First-principles data

With harmonic transition-state theory on rev-vdW-DF2, we obtain for the reaction CH2C* → CHC* + H* on Al-terminated γ-TiAl(110) (remark: this method missed its lab check on barriers) a log10(k_1/s⁻¹), forward step, T = 200 °C of 7.4, a log10(k_1/s⁻¹), forward step, T = 300 °C of 8.3, a log10(k_1/s⁻¹), forward step, T = 400 °C of 8.9 and a log10 of the reverse rate coefficient in s⁻¹ per surface site at 300 °C, for unit coverages of the reacting species of 3.6.

With binary-encounter-Bethe (BEB) theory on Hartree-Fock orbitals with an ωB97M-V threshold, we obtain for gaseous WClBr2 (name: dibromochlorotungsten) (remark: not checked against measurements; Hartree-Fock's electronic state may differ from DFT's) a total ionization cross section at an incident electron energy of 10 eV of 0.159 Å², a total ionization cross section at an incident electron energy of 12 eV of 0.495 Å², a total ionization cross section at an incident electron energy of 15 eV of 2.47 Å², a total ionization cross section at an incident electron energy of 20 eV of 6.48 Å², a total ionization cross section at an incident electron energy of 30 eV of 11.2 Å² and a total ionization cross section at an incident electron energy of 50 eV of 14.6 Å².

Calculations on gaseous MoCp2(OMe)2 (name: bis(cyclopentadienyl)dimethoxomolybdenum) with ωB97M-V//ωB97X-D3(BJ) (remark: not checked against measurements; a ground state's spin is unsure) yield an AEA (anion rearranges) of 0.82 eV and an anion VDE (rearranged anion structure) of 2.09 eV.

With r2SCAN ΔSCF on r2SCAN+rVV10 geometries, we obtain for a surface Hf atom (bonded to 6 O, and to N of the adsorbate; 1.8 Å below the adsorbate-free surface's top heavy atom; one of 2 alike) beside the adsorbed product of the step O-Hf(NMe2)3* + O3 → O-Hf(NMe2)2(NMeCH2-OOOH)* (earlier: Hf(NMe2)4 binds at O-H and loses NMe2 as HNMe2) on hydroxylated m-HfO2(-111) slab with 2.3 singly coordinated and 2.3 bridge-bonded OH groups per nm² of surface (coverage 0.76 × 10¹⁴ cm⁻²) (remark: its lab check passed, but had no case like this; its calibration, in a metal, may not carry over; the product may have lower forms; less sure for a transition metal in a compound) a binding energy E_b of the hafnium 4f7/2 level with respect to the vacuum level of the surface without adsorbates (calibrated to one measured line) of 21.36 eV.

With scalar-relativistic r2SCAN, we obtain for the P–Co pair (neutral atoms, isolated) (lowest-energy state found, with respect to the isolated atoms) (remark: not checked against measurements; r2SCAN's free Co atom has a configuration that isn't the lowest in CCSD(T)) a two-body interaction energy at 0.8 Å separation of 152.8 eV, a two-body interaction energy at 0.9 Å separation of 87.93 eV, a two-body interaction energy at 1 Å separation of 52.30 eV, a two-body interaction energy at 1.1 Å separation of 32.02 eV, a two-body interaction energy at 1.2 Å separation of 19.38 eV and a two-body interaction energy at 1.3 Å separation of 11.05 eV.

With DFT-r2SCAN, we obtain for a Br interstitial (Br_i) in cubic Ir [Fm-3m] (most favorable site, Br 4-fold coordinated to Ir, μ_Br referenced to HBr consumed and H2 formed) (remark: not checked against measurements; the small cell strains the interstitial, raising its energy) a solution energy E_sol excluding zero-point energy of 11.56 eV and a solution energy E_sol including zero-point energy of 11.60 eV.

Calculations on Cu_Ga with added H near the a-Al2O3/a-InGaZnO4 interface (z = 1.9 Å into amorphous InGaZnO4, with z = 0 at interface 1) with DFT-HSE06 (remark: one site in one model) yield a total spin magnetisation in charge state -1 of 0.00 μB.

With ωB97M-V/SMD//B3LYP-D4, we obtain for aqueous-phase scission of the indium–phosphorus bond in In(OH)2(H2O)-PH2 (a molecular model for InP) by H2SO4 (3 more waters included explicitly, 1 mol dm⁻³ etchant with its components already associated, metal first takes up the new ligand) (remark: this method missed its lab check; the metal has fewer neighbors than in many solids, so may react far more easily than its film; the metal may hold too few waters; ωB97M-V's barriers on metals are below measured ones) a gas-phase electronic term ΔE‡_gas of the Gibbs energy of activation at 25 °C of 127.3 kJ mol⁻¹, a continuum solvation contribution to the Gibbs energy of activation at 25 °C of -20.7 kJ mol⁻¹, a ZPE part of the Gibbs barrier (25 °C) of -18.7 kJ mol⁻¹, a thermal enthalpy contribution to the Gibbs free energy of activation at 25 °C of 1.2 kJ mol⁻¹ and an entropic contribution (−TΔS‡) to the Gibbs free energy of activation at 25 °C of -6.4 kJ mol⁻¹.